DFT results

trigonal PdAg$_2$CuIn$_2$ (space group P3m1) was studied in SOGGA, where its computed band gap equals 0.00 eV. Experimentally, CsH (Fm-3m) has a band gap of 4.4 eV (at zero pressure). rock-salt CsH (space group Fm-3m) was studied in r²SCAN+rVV10, where its computed band gap equals 2.54 eV. Within SCAN0, orthorhombic AlGaS$_2$Te (space group Pmm2) is found to have a computed band gap of 4.09 eV. monoclinic Cd$_4$Mg$_3$ZnS$_2$Te$_6$ (space group Cm) was studied in r²SCAN50, where its computed band gap equals 3.95 eV. monoclinic C$_8$H$_{18}$N$_2$Te$_4$ (space group C2/m) (biaxially strained by +1.5% in the (100) plane) was studied in LDA, where its computed band gap equals 0.66 eV. HfPt3 (space group Pm-3m) (on the lattice of CrPt3) was studied in r²SCAN+SOC, where its computed band gap equals 0.00 eV. Within HSE06, rhombohedral CdMgSeTe (space group R3m) is found to have a computed band gap of 1.82 eV. Within HISS, monoclinic YScNb$_3$C$_4$ (space group Cm) (+2.4% (001) biaxial strain, out-of-plane dimension fixed) is found to have a computed band gap of 0.00 eV.